Computed values

## Si(111) with one F bonded to every outermost Si atom, etch step (*Si)3SiF + Cl(g) → (*Si)2SiClF + *Si• (Cl• breaking the Si-Si back bond), 1.15 nm² slab cell
r²SCAN+rVV10 results
remark: its electronic state is in doubt; the saddle may be that of another motion
zero-point correction to the activation barrier (from an intermediate): -0.02 eV

## TaI5 adsorbed on α-cristobalite SiO2(101) with 4.9 single silanols per nm², coverage 0.61 per nm², intact
r²SCAN+rVV10 results
remark: this method missed its lab check
E_ads (negative for stable adsorption): -1.13 eV

## amorphous multicomponent oxide with In, Ga and Zn cations in a mole ratio of 1:3:2, O atom (bonded to 2 Ga and 1 Zn; 3.30 Å from the defect) at interstitial H (charge -1; as a hydroxyl; nearest metals Ga at 2.4 Å, Ga at 2.4 Å, In at 2.6 Å, In at 2.6 Å and Ga at 3.0 Å)
r2SCAN results
remark: not checked against measurements; a learned potential made the glass; it may ionize in a larger cell; metals trap two of the electrons, and in HSE06 such forms are almost never as stable as charge +1; without the cell's charged background, about 0.2 eV higher per unit of positive charge; with the core hole its sign may differ
initial-state contribution to the O 1s binding energy shift from the average over O atoms in the defect-free film: -0.08 eV
defect-induced initial-state shift in the O 1s binding energy of the same atom: -0.08 eV

## H-terminated 4H-SiC(11-20) (apart from the reaction site), band of the rock of SiH3 bonded to C (mixed with the motion of the slab's own bonds; the lower in wavenumber of 2 such; one mode per cell) at the reacting site after the step SiH4(g) → SiH3* + H* (at two bonded surface atoms (bare Si and bare C)), 1.1 nm² per periodic cell
r²SCAN+rVV10 results
remark: not checked against measurements; the product may have lower forms; less sure, as it couples to atoms that were held
IR intensity per cell with the field normal to the surface: 0.9 km/mol

## amorphous HfO2 with 6.7 OH per nm², reaction O-H* + HfCl4 → O-HfCl3* + HCl at a full inhibitor layer of acetic acid (bound by AcOH + OH* → C2H3O2* + H2O; 6.7 per nm²), less one molecule per cell,, 1.19 nm² cell
HSE06-D3(BJ)//r²SCAN+rVV10 results
remark: not checked against measurements; one patch of a glass that a learned potential made
net reaction energy with reactants and products at infinite separation: -1.16 eV

## B2 AuZn
r²SCAN + Boltzmann transport with electron-phonon scattering results
remark: this method missed its lab check; the lattice has imaginary phonons at 295 K in one or more functionals; the phonons aren't converged
intrinsic (phonon-limited) resistivity ρ at 295 K: 10.5 μΩ-cm
λ_mfp at 295 K, from ρλ/ρe-ph: 7.88 nm

## an isolated pair of neutral Mn and Co atoms, lowest electronic state found, relative to the separate atoms
scalar-relativistic Hartree-Fock results
remark: not checked against measurements
V(r = 2 Å): 3.505 eV

## Ru(0001) (bare) versus SiOCH, represented by methylated amorphous SiO2 with 2.8 Si–CH3 and 1.4 OH per nm², initial uptake of RuO4 after the inhibitor benzotriazole (100 Pa; a full layer wherever it stays), at 10 Pa precursor
transition-state theory on r²SCAN+rVV10 (no better than guessing on published processes) results
remark: this method missed its lab check on sticking probabilities; first steps on ideal surfaces, not a film's selectivity; one patch of a glass that a learned potential made; the slab may have a lower form; this approach missed its lab check on selectivity; uptake on Ru(0001) may be too high; uptake on SiOCH may be too low
log10 of the relative uptake rate on Ru(0001) versus SiOCH at 150 °C: 13.2
log10 of the relative uptake rate on Ru(0001) versus SiOCH at 250 °C: 11.5
log10 of the relative uptake rate on Ru(0001) versus SiOCH at 350 °C: 10.2